DFT results

formula & theory & remark & dielectric film density [g/cm³] & ε_inf (insulator) \\
\hline
amorphous Hf0.9Ti0.1O2 on 4H-SiC & DFT (r2SCAN) & a learned potential made the glass & 8.658 & 4.245 \\
a-Y₀.₇Ba₀.₃O₁.₃₅/GaN gate stack & DFT (r2SCAN) & a learned potential made the glass & 4.937 & 3.595 \\
amorphous La0.6Be0.4O1.3 on GaN & DFT (r2SCAN) & a learned potential made the glass & 5.557 & 3.908 \\
a-Si₀.₈Be₀.₂O₁.₈/4H-SiC gate stack & DFT (r2SCAN) & a learned potential made the glass & 2.295 & 2.217 \\
a-SiO₁.₄₅N₀.₃₆/3C-SiC gate stack & DFT (r2SCAN) & a learned potential made the glass; this method failed its lab check & 2.407 & 2.474 \\
a-Y₀.₆Al₀.₄O₁.₅/Si gate stack & DFT (r2SCAN) & a learned potential made the glass; this method failed its lab check & 4.285 & 3.353 \\
a-Hf₀.₆La₀.₄O₁.₈/Si gate stack & DFT (r2SCAN) & a learned potential made the glass; this method failed its lab check & 7.774 & 4.109 \\
a-Hf₀.₉Sc₀.₁O₁.₉₅/InSb gate stack & DFT (r2SCAN) & a learned potential made the glass; this method failed its lab check & 8.464 & 4.087 \\
amorphous Ba2La2O5 on 4H-SiC & DFT (r2SCAN) & a learned potential made the glass & 5.266 & 3.671 \\
a-Ta₀.₇Ga₀.₃O₂.₂/GaN gate stack & DFT (r2SCAN) & a learned potential made the glass & 6.275 & 3.552 \\
a-Ga₀.₉Be₀.₁O₁.₀₅N₀.₂₆/GaN gate stack & DFT (r2SCAN) & a learned potential made the glass & 4.863 & 3.739 \\
a-Al₂Hf₂O₇/Ge gate stack & DFT (r2SCAN) & a learned potential made the glass; this method failed its lab check & 6.537 & 3.517 \\